DFT results

According to WC, YScN2 in P4/mmm (shear strain of +1.8% between the [001] and [110] directions) (remark: without LO-TO splitting) has a highest optical phonon frequency at Γ of 525 1/cm.
According to PBE, rock-salt tantalum carbide (remark: without LO-TO splitting) has a highest optical phonon frequency at Γ of 548 1/cm.
At the PET-OMat-S (machine-learned potential) level, VSi4C4Sn in P3m1 (remark: without LO-TO splitting) shows a highest optical phonon frequency at Γ of 865 1/cm.
According to r2SCAN, HfCo2 in Fd-3m (remark: doubtful; without LO-TO splitting) has a highest optical phonon frequency at Γ of 345 1/cm.
According to r2SCAN, ThGa2 in I41/amd (remark: without LO-TO splitting) has a highest optical phonon frequency at Γ of 264 1/cm.
According to EAM (force field), D022 tantalum trialuminide in I4/mmm (remark: without LO-TO splitting) has a highest optical phonon frequency at Γ of 277 1/cm.
According to PET-OMAD-S+D3(BJ) (machine-learned potential), chalcopyrite CuGaSe2 in I-42d (+3% biaxial strain in the (001) plane) (remark: without LO-TO splitting) has a highest optical phonon frequency at Γ of 245 1/cm. Measurements on unstrained CuGaSe2 (chalcopyrite, I-42d) find a highest zone-centre phonon of 273 cm⁻¹ (single crystal, E mode, Raman).
At the MACE-MPA-0 (machine-learned potential) level, Ag5CuGe2 in Pmm2 (remark: without LO-TO splitting) shows a highest optical phonon frequency at Γ of 157 1/cm.